First-principles data

One impact of a neutral 50 eV Ar atom on half-monolayer O on Mo(110), (2×1) structure with O in threefold-coordinated hollow sites (incident along the surface normal, on a trajectory passing 0.72 Å from the O atom 1.1 Å above the top and 0.97 Å from the Mo atom 0.1 Å below the top, substrate at 0 K) was studied in r2SCAN molecular dynamics (remark: not checked against measurements; one trajectory, not a mean), where its number of the slab's bonds left broken (between the atoms that remain, after relaxing) equals 1 and its number of new bonds in the slab (between the atoms that remain, after relaxing) equals 1.